{"formula": "tetragonal SnIn2Ba5", "sg": "I4/mcm", "xc": "r2SCAN", "saturation magnetization [T]": 0.054, "spin polarization P at the Fermi energy [%]": 56}
{"formula": "tetragonal CuNiBaSb2", "sg": "I-4m2", "xc": "r2SCAN", "R(450 nm) [%]": 36, "R(550 nm) [%]": 39, "R(633 nm) [%]": 48, "R(650 nm) [%]": 50}
{"formula": "MgHfIrZn", "sg": "F-43m", "xc": "r2SCAN", "calculated bandgap energy [eV]": 0.00}
{"formula": "triclinic MoNb2Ta2Ti4", "sg": "P-1", "xc": "r2SCAN", "g(E_F) [per eV per atom]": 1.27}
{"formula": "Cm(BF4)3", "sg": "P63/m", "xc": "r2SCAN", "average QTAIM atomic volume of Cm [Å3]": 15.9, "mean Bader atomic volume of boron [Å3]": 1.0, "mean Bader atomic volume of fluorine [Å3]": 14.5}
{"formula": "Au4In", "sg": "C2/m", "xc": "r2SCAN", "mean Bader atomic volume of gold [Å3]": 19.0, "mean Bader atomic volume of indium [Å3]": 15.2}
{"formula": "tetragonal Ti2YGe2", "sg": "I4/mmm", "xc": "r2SCAN", "interband part of Im ε(ω) at a photon energy of 3 eV": 12, "interband part of Im ε(ω) at a photon energy of 5 eV": 12}
{"formula": "tetragonal Au2RhTa", "sg": "I-4m2", "xc": "r2SCAN", "maximum ρλ over the transport axes [×10⁻¹⁶ Ω m²]": 38.7}
{"formula": "orthorhombic TiRb2O3", "sg": "Cmcm", "xc": "r2SCAN", "electron band mass [mₑ]": 2.10}
{"formula": "monoclinic PdTe2", "sg": "C2/m", "xc": "r2SCAN+rVV10", "interband part of Im ε(ω) at a photon energy of 3 eV": 9.8, "interband part of Im ε(ω) at a photon energy of 5 eV": 4.8}
{"formula": "monoclinic GaIrCa4", "sg": "C2/c", "xc": "r2SCAN", "Drude plasma energy ħΩ_p [eV]": 2.13, "√⟨v_F²⟩ [×10⁵ m/s]": 3.71, "ρλ [×10⁻¹⁶ Ω m²]": 43.2, "minimum plasma frequency [eV]": 1.95, "max. plasma freq. [eV]": 2.41, "product of resistivity and electron mean free path along the most favourable axis [×10⁻¹⁶ Ω m²]": 35.0}
{"formula": "tetragonal CuRh9Cr2", "sg": "P4/mmm", "xc": "r2SCAN", "volume scaling exponent of the magnetic moment": 1.60, "bulk modulus (K) [GPa]": 239}
{"formula": "orthorhombic Ga4RhLa", "sg": "Cmcm", "xc": "r2SCAN", "mean Bader atomic volume of lanthanum [Å3]": 21.7, "mean Bader atomic volume of rhodium [Å3]": 20.0, "mean Bader atomic volume of gallium [Å3]": 18.2}
{"formula": "tetragonal Ga2PtSc3", "sg": "P4/mmm", "xc": "r2SCAN", "zz component of the Ga electric-field-gradient tensor in its principal axis system [×10²¹ V/m²]": 0.51, "electric field gradient asymmetry η at the gallium nucleus": 0.00, "unsigned quadrupole coupling constant (QCC) of Ga [MHz]": 2.13, "frequency of the uppermost Ga NQR line [MHz]": 1.06}
{"formula": "cubic FeMn2Ge", "sg": "F-43m", "xc": "r2SCAN", "mean Bader effective charge Q_B of Mn [e]": 0.32, "mean Bader effective charge Q_B of Fe [e]": -0.04, "mean Bader effective charge Q_B of Ge [e]": -0.61}
{"formula": "cubic Ir7Sc", "sg": "Fm-3m", "xc": "r2SCAN", "Drude plasma energy ħΩ_p [eV]": 7.37, "√⟨v_F²⟩ [×10⁵ m/s]": 6.62, "ρλ [×10⁻¹⁶ Ω m²]": 6.81}